DFT results

According to GGA-PBE, a neutral lithium-on-sodium antisite in ordered Na0.5Li0.5TaO3 (space group #146) (40-atom host supercell, chemical potentials taken from the elemental phases) (remark: doubtful: it includes the strain energy of another functional's geometry) has a formation energy of -0.37 eV.

At the GGA-PBEsol level, a neutral tantalum-on-hafnium antisite in HfTaSi2 (space group #166) (28-atom host supercell, chemical potentials taken from the elemental phases) shows a formation energy of 1.18 eV.

According to MACE-MPA-0 (machine-learned potential), a neutral molybdenum vacancy (site 2 of 2) in W3AlMo2N6 (space group #8) (36-atom host supercell, chemical potentials taken from the elemental phases) has a formation energy of 0.41 eV.

According to GGA-PBE, a neutral carbon vacancy in CaC2-type strontium carbide (supercell size: 48 atoms, chemical potential limit: C-rich) (remark: doubtful) has a formation energy of 3.31 eV.

According to PET-OMat-S (machine-learned potential), neutral nitrogen in an interstitial position in CuCr2Se4 (space group #227) (28-atom host supercell, chemical potentials taken from the elemental phases) has a formation energy of 2.05 eV.

At the r2SCAN meta-GGA level, a neutral cobalt-on-cerium antisite in CeCo2Si2 (space group #139) (25-atom host supercell, chemical potentials taken from the elemental phases) shows a formation energy of 4.08 eV.

According to optB86b-vdW, a neutral Y-on-Nb antisite in fergusonite YNbO4 (space group C2/c) (24-atom cell, from the pure elements) (remark: doubtful: it includes the strain energy of another functional's geometry) has a formation energy of 3.50 eV.

At the SevenNet-0 (machine-learned potential) level, a neutral thorium-on-rhodium antisite (next to 3 Ga and 6 Th) in ThRhGa (space group #157) (27-atom host supercell, chemical potentials taken from the elemental phases) shows a formation energy of 3.52 eV.

According to GGA-PBEsol, a neutral barium-on-lanthanum antisite in BaLaAl2Si2 (space group #191) (36-atom host supercell, chemical potentials taken from the elemental phases) has a formation energy of 1.22 eV.

At the PET-OMat-S (machine-learned potential) level, a neutral Li interstitial in InGaAl2O6 (space group R3) (40-atom cell, from the pure elements) shows a formation energy of 0.24 eV.

At the PBEsol+D3 level, a neutral gallium vacancy (site 2 of 3) in ordered Ga1.5Al0.5AsBi (space group #156) (32-atom host supercell, chemical potentials taken from the elemental phases) (remark: doubtful: it includes the strain energy of another functional's geometry) shows a formation energy of 1.64 eV.

According to MACE-MPA-0 (machine-learned potential), a neutral Ti vacancy in beta-TiCl3 (space group P63/mcm) (24-atom cell, Ti-rich) (remark: doubtful: it includes the strain energy of another functional's geometry) has a formation energy of 2.59 eV.